{"compound": "Al(111) + 10.9 O/nm² (adsorbed on the bare surface)", "system": "in-plane supercell area: 0.83 nm2", "method": "r2SCAN+rVV10", "remark": "from a provisional projection", "mean O-Al ICOHP (added O bonded to 3 Al, in an fcc hollow) [eV]": -5.41, "mean O-Al bond order ICOBI (added O bonded to 3 Al, in an fcc hollow)": 0.50}
{"compound": "initially clean NiAl(110) after adsorption of 26.0 O atoms per nm²", "system": "in-plane supercell area: 0.92 nm2", "method": "r2SCAN+rVV10", "remark": "a rebuilt layer, which a real surface needn't reach; from a provisional projection", "mean O-Al ICOHP (added O bonded to 3 Al, with at least one of those over 0.6 Å above it) [eV]": -5.64, "mean O-Al bond order ICOBI (added O bonded to 3 Al, with at least one of those over 0.6 Å above it)": 0.52}